At the r2SCAN with HSE06's shift level, amorphous Zr46Hf27Ti27 oxide (remark: a learned potential made the glass) shows a calculated Eg (Tauc) of 4.54 eV and a refractive index (633 nm) of 2.201.
According to r2SCAN with HSE06's shift, amorphous Hf41Al23Lu21La15 oxide (remark: a learned potential made the glass) has a calculated Eg (Tauc) of 5.51 eV and a refractive index (633 nm) of 1.971.
According to r2SCAN with HSE06's shift, a-HfSiOx (Hf:Si = 55:45) (remark: a learned potential made the glass) has a calculated Eg (Tauc) of 5.90 eV and a refractive index (633 nm) of 1.803.
At the r2SCAN with HSE06's shift level, a-AlTiHfOx (Al:Ti:Hf = 76:16:8) (remark: a learned potential made the glass) shows a calculated Eg (Tauc) of 4.41 eV and a refractive index (633 nm) of 1.850.
According to r2SCAN with HSE06's shift, a-Hf0.71Al0.29Ox (remark: a learned potential made the glass) has a calculated Eg (Tauc) of 5.51 eV and a refractive index (633 nm) of 2.004.
At the r2SCAN with HSE06's shift level, a-Ta0.67Ba0.33Ox (remark: a learned potential made the glass) shows a calculated Eg (Tauc) of 4.98 eV and a refractive index (633 nm) of 1.939.
According to r2SCAN with HSE06's shift, amorphous Zr40Y25Sr23Hf12 oxide (remark: a learned potential made the glass) has a calculated Eg (Tauc) of 5.26 eV and a refractive index (633 nm) of 2.021.
At the r2SCAN with HSE06's shift level, amorphous Al87Sr13 oxynitride with 21% N (remark: a learned potential made the glass) shows a calculated Eg (Tauc) of 4.73 eV and a refractive index (633 nm) of 1.773.
According to r2SCAN with HSE06's shift, amorphous As30Ge6Se47Te17 (remark: a learned potential made the glass; this method failed a lab check: Tauc gap, between like materials) has a calculated Eg (Tauc) of 1.26 eV.
At the r2SCAN with HSE06's shift level, amorphous Si70Ba25Al5 oxynitride with 65% N (remark: a learned potential made the glass) shows a calculated Eg (Tauc) of 4.00 eV and a refractive index (633 nm) of 1.888.
According to r2SCAN with HSE06's shift, a-AlLuOx (Al:Lu = 68:32) (remark: a learned potential made the glass) has a calculated Eg (Tauc) of 5.51 eV and a refractive index (633 nm) of 1.784.
At the r2SCAN with HSE06's shift level, a-Sb–Te–Se (30 at.% Sb, 47 at.% Te and 23 at.% Se) (remark: a learned potential made the glass; this method failed a lab check: Tauc gap, between like materials) shows a calculated Eg (Tauc) of 0.711 eV.
At the r2SCAN with HSE06's shift level, a-In–Ge–As–Se (10 at.% In, 23 at.% Ge, 35 at.% As and 32 at.% Se) (remark: a learned potential made the glass; this method failed a lab check: Tauc gap, between like materials) shows a calculated Eg (Tauc) of 0.898 eV.
At the r2SCAN with HSE06's shift level, amorphous Si79B11Li10 oxide (remark: a learned potential made the glass) shows a calculated Eg (Tauc) of 7.54 eV and a refractive index (633 nm) of 1.465.
At the r2SCAN with HSE06's shift level, amorphous germanium-arsenic-tellurium (40 at.% Ge, 10 at.% As and 50 at.% Te) (remark: a learned potential made the glass; this method failed a lab check: Tauc gap, between like materials) shows a calculated Eg (Tauc) of 0.359 eV.
According to r2SCAN with HSE06's shift, amorphous Hf73Y16La11 oxide (remark: a learned potential made the glass) has a calculated Eg (Tauc) of 5.51 eV and a refractive index (633 nm) of 2.057.
According to r2SCAN with HSE06's shift, a-Sn0.39In0.31Si0.3Ox (remark: a learned potential made the glass) has a calculated Eg (Tauc) of 2.91 eV and a refractive index (633 nm) of 1.881.
At the r2SCAN with HSE06's shift level, amorphous Si76Sr14Al5B5 oxide (remark: a learned potential made the glass) shows a calculated Eg (Tauc) of 6.83 eV and a refractive index (633 nm) of 1.515.
According to r2SCAN with HSE06's shift, a-Al0.4Nb0.38Hf0.22Ox (remark: a learned potential made the glass) has a calculated Eg (Tauc) of 4.41 eV and a refractive index (633 nm) of 2.011.
According to r2SCAN with HSE06's shift, a-Al-Si-O-N (cation ratio Al:Si = 77:23, N/(N+O) = 0.2) (remark: a learned potential made the glass) has a calculated Eg (Tauc) of 5.22 eV and a refractive index (633 nm) of 1.728.
According to r2SCAN with HSE06's shift, a-Y0.55Zr0.18Nb0.15Ti0.12Ox (remark: a learned potential made the glass) has a calculated Eg (Tauc) of 4.56 eV and a refractive index (633 nm) of 2.114.
At the r2SCAN with HSE06's shift level, a-Al0.65Zr0.28Sc0.07Ox (remark: a learned potential made the glass) shows a calculated Eg (Tauc) of 5.48 eV and a refractive index (633 nm) of 1.876.
According to r2SCAN with HSE06's shift, a-Zr0.53Hf0.33Al0.14Ox (remark: a learned potential made the glass) has a calculated Eg (Tauc) of 5.31 eV and a refractive index (633 nm) of 2.090.
At the r2SCAN with HSE06's shift level, a-In–As–Sb–Se (16 at.% In, 33 at.% As, 21 at.% Sb and 30 at.% Se) (remark: a learned potential made the glass; this method failed a lab check: Tauc gap, between like materials) shows a calculated Eg (Tauc) of 0.529 eV.
At the r2SCAN with HSE06's shift level, a-Si-Ca-O-N (cation ratio Si:Ca = 81:19, N/(N+O) = 0.77) (remark: a learned potential made the glass) shows a calculated Eg (Tauc) of 4.79 eV and a refractive index (633 nm) of 1.936.
At the r2SCAN with HSE06's shift level, a-AlScOx (Al:Sc = 67:33) (remark: a learned potential made the glass) shows a calculated Eg (Tauc) of 5.86 eV and a refractive index (633 nm) of 1.820.
According to r2SCAN with HSE06's shift, a-Si–As–Te–Se (24 at.% Si, 30 at.% As, 26 at.% Te and 20 at.% Se) (remark: a learned potential made the glass; this method failed a lab check: Tauc gap, between like materials) has a calculated Eg (Tauc) of 1.23 eV.
According to r2SCAN with HSE06's shift, a-Zr0.56La0.44Ox (remark: a learned potential made the glass) has a calculated Eg (Tauc) of 5.29 eV and a refractive index (633 nm) of 2.129.
At the r2SCAN with HSE06's shift level, a-Si-Ca-Ba-O-N (cation ratio Si:Ca:Ba = 56:32:12, N/(N+O) = 0.46) (remark: a learned potential made the glass) shows a calculated Eg (Tauc) of 4.42 eV and a refractive index (633 nm) of 1.847.
According to r2SCAN with HSE06's shift, a-Ge–Si–Te (7 at.% Ge, 21 at.% Si and 72 at.% Te) (remark: a learned potential made the glass; this method failed a lab check: Tauc gap, between like materials) has a calculated Eg (Tauc) of 0.946 eV.
According to r2SCAN with HSE06's shift, a-Si0.5Al0.39Mg0.11Ox (remark: a learned potential made the glass) has a calculated Eg (Tauc) of 6.19 eV and a refractive index (633 nm) of 1.552.
According to r2SCAN with HSE06's shift, a-HfAlTeOx (Hf:Al:Te = 81:8:11) (remark: a learned potential made the glass) has a calculated Eg (Tauc) of 4.52 eV and a refractive index (633 nm) of 2.095.